Calculated properties

## BiGa2OF7 [Imm2]
r²SCAN results
principal component of the electric field gradient at the bismuth site: -44.2 ×10²¹ V/m²
Bi quadrupolar asymmetry parameter η_Q: 0.73
magnitude of the Bi quadrupole coupling constant: 451 MHz
highest nuclear quadrupole resonance frequency of bismuth: 71.8 MHz
principal component of the electric field gradient at the gallium site: 6.11 ×10²¹ V/m²
Ga quadrupolar asymmetry parameter η_Q: 0.58